Computed values

With r2SCAN+rVV10, we obtain for SrRbPSe2S2 (Pnma) a shear modulus of 11.9 GPa and a Young's modulus E of 30.8 GPa.
Calculations on ZnLi6Te4 (P63mc) with r2SCAN+rVV10 yield a shear modulus of 5.4 GPa and a Young's modulus E of 15 GPa.